Simulation summary

With HSE06 on r2SCAN geometries, we obtain for an O atom (bonded to 2 In and 2 Ga at 1.99 to 2.16 Å) in melt-quenched amorphous InGaZnO4 (quench rate 270 K/ps) (defect-free, quenched sample 3) (remark: such values missed their lab check; a learned potential made the glass) a quadrupole coupling C_Q of ¹⁷O of 3.33 MHz.